scalar-relativistic r²SCAN gives a pair of neutral N and Ar atoms in vacuum (unrestricted formalism, lowest electronic state obtained) a mean-square total spin ⟨S²⟩ at a distance of 2.4 Å of 3.76, a mean-square total spin ⟨S²⟩ at a distance of 2.6 Å of 3.75, a mean-square total spin ⟨S²⟩ at a distance of 2.8 Å of 3.75 and a mean-square total spin ⟨S²⟩ at a distance of 3 Å of 3.75.
PBE0-D3(BJ) gives the gas-phase reaction SiF4(NH3) → SiF4 + NH3 (remark: not checked against measurements) a DH_298 (bond dissociation enthalpy) of 36.9 kJ mol⁻¹ and a reaction entropy ΔSr (298 K, 1 bar) of 137 J/(mol K).
HSE06 ΔSCF on r²SCAN geometries predicts that the point defect Cl(O) in C-type Y2O3 (charge +1, atom: Y with 5 O at 2.16 to 2.29 Å and 1 Cl at 2.76 Å, 2.8 Å from the defect) (remark: such values missed their lab check, which had only other elements) has an yttrium 3d core-electron binding energy minus its value at the same site in the defect-free lattice of 0.58 eV and a ΔEB(Y 3d) relative to the perfect-crystal Y site average of 0.56 eV.
ωB97M-V//ωB97X-D3(BJ) predicts that gaseous GeH3(iBu) (name: isobutylgermane) has a C(2p) character of the hole left by vertical ionisation of 59 %, a Ge(4p) character of the hole left by vertical ionisation of 20 %, a H(1s) character of the hole left by vertical ionisation of 17 % and an rms radius of the hole orbital for vertical ionization of 2.0 Å.